Simulation summary

Within r2SCAN, C migration in bulk Ir (remark: this method missed its lab check) is found to have an energy of the substitutional C above the most stable state of C there of 0.56 eV and an energy of the interstitial C above the most stable state of C there of 0.00 eV.

C migration in bulk Cu was studied in RPBE (remark: the same calculation in r2SCAN missed its lab check), where its energy of the substitutional C above the most stable state of C there equals 0.93 eV and its energy of the interstitial C above the most stable state of C there equals 0.00 eV.

Within RPBE, C diffusion along the coincidence interface of Cu(111) with Ru(0001) (matched at 13:12 surface cells, rotated by 16.1°, Ru strained by -2.7% and -2.7%) (remark: the same calculation in r2SCAN missed its lab check; an idealized interface; metastable, as the host can rebuild around the defect) is found to have an energy of the substitutional C above the most stable state of C there of 0.95 eV.